Simulation summary

alpha-Al2O3, Ru(Al) defect, charge +2, spin 3/2, about C3 symmetry, nucleus: Al with 6 O at 1.80 to 2.08 Å, 2.74 Å from the atom with the most spin by r²SCAN on HSE06 geometries (remark: the isotropic part lacks core polarization) → isotropic ²⁷Al hyperfine coupling a 1.04 MHz, axial ²⁷Al hyperfine coupling b (A∥ = a + 2b) 0.81 MHz
wurtzite AlN [P63mc], Ca on Al's site next to interstitial H, charge +1, spin 1/2, about C1 symmetry, nucleus: Al with 4 N at 1.85 to 1.91 Å, 1.91 Å from the atom with the most spin by r²SCAN on HSE06 geometries (remark: the isotropic part lacks core polarization) → isotropic ²⁷Al hyperfine coupling a -26.7 MHz, axial ²⁷Al hyperfine coupling b (A∥ = a + 2b) 0.59 MHz